At the PBEsol, for the best-conducting or the mean polarisation level, Bi5Cu4S10 (C2/m) (wavelength: 555, thickness: 200) (remark: above a zero of ε1 at 0.69 eV that is too damped to count) shows an energy of the lowest plasmon for the best-conducting or the mean polarisation of 18.11 eV. At the r2SCAN, for the best-conducting or the mean polarisation level, ScPdGe (P-62m) (remark: above a zero of ε1 at 1.58 eV that is too damped to count) shows an energy of the lowest plasmon for the best-conducting or the mean polarisation of 15.98 eV. At the r2SCAN, for the best-conducting or the mean polarisation level, Ca2Rh3Ga (R-3m) (remark: above a zero of ε1 at 1.37 eV that is too damped to count) shows an energy of the lowest plasmon for the best-conducting or the mean polarisation of 8.92 eV. At the r2SCAN, for the best-conducting or the mean polarisation level, Ca2NiSi (R3m) (remark: above a zero of ε1 at 3.82 eV that is too damped to count) shows an energy of the lowest plasmon for the best-conducting or the mean polarisation of 11.70 eV. According to r2SCAN, for the best-conducting or the mean polarisation, C54-titanium disilicide (remark: above a zero of ε1 at 1.10 eV that is too damped to count) has an energy of the lowest plasmon for the best-conducting or the mean polarisation of 19.40 eV. According to r2SCAN, for the best-conducting or the mean polarisation, CaLaPt₂P₂ (P-3m1) (remark: above a zero of ε1 at 2.15 eV that is too damped to count) has an energy of the lowest plasmon for the best-conducting or the mean polarisation of 14.58 eV. According to r2SCAN+rVV10, for the best-conducting or the mean polarisation, CsCl-type indium(II) telluride (remark: above a zero of ε1 at 2.14 eV that is too damped to count) has an energy of the lowest plasmon for the best-conducting or the mean polarisation of 14.05 eV. According to r2SCAN, for the best-conducting or the mean polarisation, Ta₅Ge₃ (I4/mcm) (remark: above a zero of ε1 at 1.78 eV that is too damped to count) has an energy of the lowest plasmon for the best-conducting or the mean polarisation of 20.76 eV. According to r2SCAN, for the best-conducting or the mean polarisation, SrLa₈Co₄ (I4/m) has an energy of the lowest plasmon for the best-conducting or the mean polarisation of 9.54 eV. According to r2SCAN+rVV10, for the best-conducting or the mean polarisation, BaPt₂Sb₂ (C2/m) (remark: above a zero of ε1 at 2.07 eV that is too damped to count) has an energy of the lowest plasmon for the best-conducting or the mean polarisation of 12.34 eV. According to r2SCAN, for the best-conducting or the mean polarisation, YNiGeSi (Cmcm) (remark: above a zero of ε1 at 1.19 eV that is too damped to count) has an energy of the lowest plasmon for the best-conducting or the mean polarisation of 16.73 eV. According to r2SCAN+rVV10, for the best-conducting or the mean polarisation, Sr9Bi3N2 (P4/mmm) (remark: above a zero of ε1 at 0.81 eV that is too damped to count) has an energy of the lowest plasmon for the best-conducting or the mean polarisation of 9.93 eV. According to r2SCAN, for the best-conducting or the mean polarisation, MoIr₂ (Pnma) (remark: above a zero of ε1 at 1.30 eV that is too damped to count) has an energy of the lowest plasmon for the best-conducting or the mean polarisation of 12.81 eV. At the r2SCAN, for the best-conducting or the mean polarisation level, Al11Se16 (P-4m2) shows an energy of the lowest plasmon for the best-conducting or the mean polarisation of 0.94 eV. At the r2SCAN, for the best-conducting or the mean polarisation level, Y₂AuSi₃ (Fddd) (remark: above a zero of ε1 at 0.81 eV that is too damped to count) shows an energy of the lowest plasmon for the best-conducting or the mean polarisation of 15.47 eV. According to r2SCAN, for the best-conducting or the mean polarisation, La₃SiN (Pnma) (remark: above a zero of ε1 at 1.07 eV that is too damped to count) has an energy of the lowest plasmon for the best-conducting or the mean polarisation of 12.03 eV. At the r2SCAN, for the best-conducting or the mean polarisation level, Sr2Pt2In (C2/c) (remark: above a zero of ε1 at 0.30 eV that is too damped to count) shows an energy of the lowest plasmon for the best-conducting or the mean polarisation of 10.37 eV. According to r2SCAN, for the best-conducting or the mean polarisation, Pr₂WC₂ (P4₂/mnm) (remark: above a zero of ε1 at 0.46 eV that is too damped to count) has an energy of the lowest plasmon for the best-conducting or the mean polarisation of 15.40 eV. At the r2SCAN, for the best-conducting or the mean polarisation level, Sc₅Pt₂Bi (I4/mcm) (remark: above a zero of ε1 at 0.79 eV that is too damped to count) shows an energy of the lowest plasmon for the best-conducting or the mean polarisation of 13.19 eV. At the r2SCAN+rVV10, for the best-conducting or the mean polarisation level, HgSn₃SbP (P2₁/m) (remark: above a zero of ε1 at 0.70 eV that is too damped to count) shows an energy of the lowest plasmon for the best-conducting or the mean polarisation of 13.77 eV. At the r2SCAN, for the best-conducting or the mean polarisation level, Sr2PtGa (R3m) (remark: above a zero of ε1 at 4.18 eV that is too damped to count) shows an energy of the lowest plasmon for the best-conducting or the mean polarisation of 6.99 eV. According to r2SCAN, for the best-conducting or the mean polarisation, Mn₃Ni₅ (Cmmm) (remark: above a zero of ε1 at 0.50 eV that is too damped to count) has an energy of the lowest plasmon for the best-conducting or the mean polarisation of 11.43 eV. According to r2SCAN, for the best-conducting or the mean polarisation, MoCr₅ (Cmmm) (remark: above a zero of ε1 at 0.60 eV that is too damped to count) has an energy of the lowest plasmon for the best-conducting or the mean polarisation of 10.11 eV. According to r2SCAN, for the best-conducting or the mean polarisation, Zr₅Rh₂ (C2/c) (remark: above a zero of ε1 at 2.93 eV that is too damped to count) has an energy of the lowest plasmon for the best-conducting or the mean polarisation of 14.64 eV.